- rhombohedral Sc2CS in R3m, #160, biaxial ε∥ = +1%, (0001) plane: r²SCAN theoretical electronic band gap 0.46 eV
- tetragonal Ru2AlGa in P4/mmm, #123: HSE06 theoretical electronic band gap 0.00 eV
- orthorhombic fluorine (F) in Cmce, #64: TPSS theoretical electronic band gap 3.59 eV
- 15R-zinc sulfide: revPBE0 theoretical electronic band gap 4.24 eV [experiment: ZnS (β, F-43m): band gap = 3.6 eV (0 K)]